| crystal | symmetry | theory | hole effective mass m$_h$* harmonically averaged over directions [m_e] |
|---|---|---|---|
| HfSn2SiO8 | C2/m | GGA-PBE | 1.735 |